First-principles data

According to DD-PBE0 on HSE06 geometries, the Ta–N complex (Ta_Hf–N_i) in monoclinic hafnium(IV) oxide [P2_1/c, No. 14] (charge -3, spin 1/2, about C1 symmetry, nucleus: O with 3 Hf at 2.04 to 2.19 Å, part of the defect, 3.21 Å from the atom with the most spin) has an a_iso(¹⁷O) of -8.73 MHz, an electron–nuclear dipolar coupling constant T for ¹⁷O (A∥ = A_iso + 2T) of -4.48 MHz, a ¹⁷O quadrupole coupling constant of 2.03 MHz and a spin density integrated over the atom's Voronoi cell of 0.036 electrons.